DFT results

| compound | space group | system | theory | remark | theoretical band gap [eV] |
|---|---|---|---|---|---|
| rhombohedral BaSrRhPb | R3m | on the lattice of BaSrRhGe | GGA-PBEsol | - | 0.00 |
| Y2MnZrS6 | R3 | spins 120° spiral | HSE | - | 2.46 |
| tetragonal PdSn6 | P4/mmm | - | HSE | - | 0.00 |
| C14H26PdO6 | P-1 | - | HSE | - | 4.06 |
| monoclinic Y3Ru2Zn4 | C2/m | +3% biaxial strain in the (001) plane | HSE | - | 0.00 |
| triclinic CuAgAl2Te4 | P1 | +3% biaxial strain in the (001) plane | r²SCAN | - | 0.28 |
| orthorhombic Co4PtNi | Pmm2 | - | HSE12 | doubtful: the cell isn't fully relaxed | 0.00 |
| Mg5CoNi2O8 | P4/mmm | - | PBEsol+DMFT | not the ground state | 4.48 |